Formula, Symmetry, System, Functional, Remark, Result
TaMoN₂, Cmc2₁, -, LDA, -, atomic volume 10.1 Å³/atom
NaLiAu₂F₈, C2/m, (001)-plane biaxial strain: +2.4%, HSE06, -, minimum optical phonon frequency ω_min at the Γ point (imaginary modes negative) -106.9 1/cm
TaIrCoAl, R3m, (110)-plane biaxial strain: -2%, r2SCAN, -, atomic volume 14.0 Å³/atom
Fe₂Ni₂Tl, R3̄m, -, PBEsol+SOC, -, theoretical band gap 0.00 eV
MgLa4Al, P4/mmm, -, HSE06, -, theoretical band gap 0.00 eV
ScBi2InO6, R3, -, r2SCAN, -, elastic constant C33 119.0 GPa; elastic constant C44 35.53 GPa; Poisson's ratio from the Hill-averaged bulk and shear moduli 0.314; vL (polycrystal) 4.128 km/s; vt (polycrystal) 2.151 km/s; elastic Debye temperature θD 296.3 K
BaMgB₂O₅, C2, -, SevenNet-0+D3(BJ) (machine-learned potential), -, heat of formation -2.79 eV/atom
Cd₄SO₃, P6₃mc, -, PET-MAD-S 1.6 (machine-learned potential), -, elastic constant C44 13.55 GPa; maximum phonon frequency at Γ (simulation cell) 461.7 1/cm; Poisson's ratio from the Hill-averaged bulk and shear moduli 0.434; vL (polycrystal) 4.235 km/s; vt (polycrystal) 1.443 km/s; elastic Debye temperature θD 186.0 K
Li₂ZnSiS₄, I4̄, -, PBEsol, -, heat of formation -1.04 eV/atom
ZrPtGa₂, Cmcm, -, HSE06, -, density of states within about 0.4 eV of the Fermi energy 0.320 states/eV per atom; Voigt–Reuss–Hill shear modulus 72.70 GPa; VRH Young's modulus 188.8 GPa; Poisson's ratio from the Hill-averaged bulk and shear moduli 0.298; vL (polycrystal) 4.902 km/s; vt (polycrystal) 2.628 km/s
MgCd₄S₃Te₂, I4̄m2, -, PBEsol, doubtful, "average high-frequency dielectric constant 6.852; κl,avg (300 K) 3.964 W/(m K); basal-plane (⊥ c) lattice thermal conductivity at T = 300 K 4.708 W/(m K); direction-averaged lattice contribution to the thermal conductivity at 300 K with every element isotopically pure 4.047 W/(m K); polarization-averaged long-wavelength refractive index 2.618"
Hf₂Al, P6₃/mmc, -, LDA, -, minimum optical phonon frequency ω_min at the Γ point (imaginary modes negative) 79.94 1/cm
Fe₂In₃, P3̄m1, -, PBEsol, -, vt (polycrystal) 1.973 km/s; elastic Debye temperature θD 250.7 K
K₂CdSnS₄, I4̄, -, r2SCAN, -, minimum optical phonon frequency ω_min at the Γ point (imaginary modes negative) 55.62 1/cm; average high-frequency dielectric constant 4.188; polarization-averaged long-wavelength refractive index 2.046; birefringence (ne − no) -0.091
HfPb₂GeO₈, Immm, in the HfSn₂GeO₈ lattice, r2SCAN, -, ⟨dNN⟩ 1.940 Å; average Pb-site bond length (6 nearest neighbors) 2.103 Å
BaSrCa₂O₂Te₂, P3m1, (0001)-plane biaxial strain: +3.6%, PBEsol, -, ΔE vs. the undeformed cell 11.28 meV per atom; mean in-plane stress (negative in compression) 1.662 GPa
CsZnSbCl6, P312, -, SCAN+rVV10, -, heat of formation -1.42 eV/atom
Ba₂TaSnO₆, P4/mmm, -, MACE-MPA-0 (machine-learned potential), -, bulk modulus K 99 GPa
Ta₂TiMoP₄, Pmm2, -, PBEsol, -, heat of formation -1.00 eV/atom
NaGaSe₂S, Cm, -, rSCAN, -, atomic volume 23.7 Å³/atom
VNb2C2, Immm, -, r2SCAN, -, density of states within about 0.2 eV of the Fermi energy 0.442 states/eV per atom
FeRuB₂, Imm2, -, HSE06, without LO-TO splitting, maximum zone-center phonon frequency (no LO-TO splitting) 859 1/cm
GeSc₂Se₄, R3m, -, r2SCAN, doubtful: it includes the strain energy of another functional's geometry, heat of formation -1.41 eV/atom
YIn, Cmcm, -, RPA@r²SCAN, doubtful: it includes the strain energy of another functional's geometry, heat of formation -0.58 eV/atom
ZnGeO₃, Amm2, uniaxial [010] strain of +2.4%, r²SCANh, -, "theoretical direct gap Eg,dir 3.000 eV"
Cu₂MgSnSSe₃, Cm, -, r2SCAN, -, average Mg-site bond length (4 nearest neighbors) 2.552 Å
Zr2Ti2GeSi, P4mm, +1% biaxial strain in the (001) plane, HSE06, -, minimum optical phonon frequency ω_min at the Γ point (imaginary modes negative) 132.0 1/cm
Ni₂AgSb, Fm3̄m, in the Ni₂CuSb lattice, PBEsol, -, density of states within about 0.2 eV of the Fermi energy 0.452 states/eV per atom; mean Fermi velocity ⟨vF⟩ 6.983 10⁵ m/s; largest atomic spin magnetic moment 0.000 μ_B; orientationally averaged unscreened plasma frequency 6.854 eV; directionally averaged resistivity–mean free path product 7.566 10⁻¹⁶ Ω m²
Zn₅Tl₂S₈, I4̄m2, in the Zn₅In₂S₈ lattice, LMBJ, -, theoretical band gap 1.65 eV
Ga₂TeSe, P6̄m2, -, LDA, -, atomic volume 25.9 Å³/atom
Y₄HfZrP₆, Cmmm, -, HISS+SOC, -, theoretical band gap 0.00 eV
Cr₄Te₃Se₅, R3, -, HSE06, doubtful, atomic volume 22.4 Å³/atom